Formula & Symmetry & Theory & Result \\
\hline
Bi$_2$ZnVO$_6$ & Cm & r2SCAN+U & hole mass (along b) 4.4 m_e; hole mass (at 14° from a) 4.8 m_e; hole mass (at 14° from the normal to the ab plane) 17 m_e \\
Zr3SiO8 & I-42m & DFT (r2SCAN) & hole mass (in the ab plane) 3.0 m_e; hole mass (along c) 2.5 m_e \\
Sr$_2$V$_3$O$_9$ & Cc & r2SCAN+U & hole mass (at 5° from [10−1]) 32 m_e \\
Cs3CoCl5 & I4/mcm & r2SCAN+U+rVV10 & hole mass (in the ab plane) 3.4 m_e; hole mass (along c) 13 m_e \\